Calculated properties

Calculations on interstitial Rh in wurtzite GaN [P63mc] (charge +2, spin 1/2, about Cs symmetry, nucleus: Ga with 4 N at 1.93 to 2.01 Å, 4.14 Å from the atom with the most spin, mean of 2 alike) with DD-PBE0 on HSE06 geometries yield a quadrupole coupling eQVzz/h of ⁶⁹Ga of 25.8 MHz and a net spin on the atom (in its Voronoi cell) of 0.004 electrons.